DFT results

r2SCAN with HSE06's shift gives amorphous Al0.72Nb0.28O1.78 (remark: a learned potential made the glass) a theoretical E_Tauc of 4.46 eV and a refractive index n at λ = 633 nm of 1.885.
r2SCAN+rVV10 gives amorphous AlHfSiOxNy (Al:Hf:Si = 34:33:33, O:N = 94:6) (remark: a learned potential made the glass) a mass density ρ_m of 5.170 g/cm³, a Young's modulus of 128 GPa, a mean cation coordination number of 4.91, a mean bond distance of 1.892 Å and an E_form of -3.14 eV atom⁻¹.
r2SCAN+rVV10 gives amorphous Ta59Al28Ge13 oxide (remark: a learned potential made the glass) a mass density ρ_m of 6.121 g/cm³, a Young's modulus of 91.2 GPa, a mean cation coordination number of 5.07, a mean bond distance of 1.889 Å and an E_form of -2.90 eV atom⁻¹.
r²SCAN gives amorphous B24Fe56Si20 (remark: a learned potential made the glass) a mass density ρ_m of 6.415 g/cm³, an average coordination number of 11.3, a mean bond distance of 2.409 Å and an E_form of -0.0285 eV atom⁻¹.
r2SCAN with HSE06's shift gives amorphous HfYOxNy (Hf:Y = 78:22, O:N = 53:47) (remark: a learned potential made the glass) a theoretical E_Tauc of 3.33 eV and a refractive index n at λ = 633 nm of 2.392.
r2SCAN+rVV10 predicts that amorphous As24Se76 (remark: a learned potential made the glass) has a mass density ρ_m of 4.328 g/cm³, a Young's modulus of 12.7 GPa, an average coordination number of 2.23, a mean bond distance of 2.403 Å and an E_form of 0.0174 eV atom⁻¹.
r²SCAN gives amorphous Sb39S44Se17 (remark: a learned potential made the glass) a dielectric constant κ (static) of 20.9.
r2SCAN with HSE06's shift gives amorphous Ge50Si13Te37 (remark: a learned potential made the glass; this method failed a lab check: Tauc gap, between like materials) a theoretical E_Tauc of 0.489 eV.
r²SCAN gives amorphous Ge5Se95 (remark: a learned potential made the glass) a dielectric constant κ (static) of 8.29.
r2SCAN+rVV10 gives amorphous Si59B24Al17 oxide (remark: a learned potential made the glass) a mass density ρ_m of 2.163 g/cm³, a Young's modulus of 57.3 GPa, a mean cation coordination number of 3.77, a mean bond distance of 1.593 Å and an E_form of -2.88 eV atom⁻¹.
r2SCAN+rVV10 predicts that amorphous Hf83Ti9Ta8 oxide (remark: a learned potential made the glass) has a mass density ρ_m of 8.926 g/cm³, a Young's modulus of 139 GPa, a mean cation coordination number of 6.31, a mean bond distance of 2.083 Å and an E_form of -3.63 eV atom⁻¹.
r2SCAN+rVV10 predicts that amorphous Hf61Al31La8 oxide (remark: a learned potential made the glass) has a mass density ρ_m of 7.508 g/cm³, a Young's modulus of 146 GPa, a mean cation coordination number of 5.83, a mean bond distance of 2.072 Å and an E_form of -3.59 eV atom⁻¹.
r²SCAN gives amorphous Zn69Zr19In12 oxide (remark: a learned potential made the glass) a dielectric constant κ (static) of 16.7.
r2SCAN+rVV10 gives amorphous Si0.5Ge0.29Mg0.21O1.79 (remark: a learned potential made the glass) a mass density ρ_m of 2.943 g/cm³, a Young's modulus of 67.5 GPa, a mean cation coordination number of 4.16, a mean bond distance of 1.755 Å and an E_form of -2.56 eV atom⁻¹.
r2SCAN with HSE06's shift predicts that amorphous Ge32S33Te35 (remark: a learned potential made the glass; this method failed a lab check: Tauc gap, between like materials) has a theoretical E_Tauc of 0.842 eV.
r2SCAN with HSE06's shift predicts that amorphous BSiLaOxNy (B:Si:La = 53:29:18, O:N = 76:24) (remark: a learned potential made the glass) has a refractive index n at λ = 633 nm of 1.760.